Computed values

## SnAg2La2 [#127]
r2SCAN results
C_abs/V of a small sphere in water (400–700 nm): 19 μm²/μm³
C_abs/V of a small sphere in water (700–1350 nm): 6.2 μm²/μm³